First-principles data

1. Hg3ZnSeTe3 (Pmm2), +1.6% biaxial strain in the (001) plane: Stillinger-Weber (force field) (remark: without LO-TO splitting) ω_max(Γ) 256 cm^-1